Computed values

formula, symmetry, system, method, remark, net moment [μB/atom]
Fe4CoNi3, P4mm, biaxially strained by +1.2% in the (100) plane, revPBE, -, 1.7
Ba2FeNbO6, P4/mmm, -, PBEsol, not the ground state, 0.4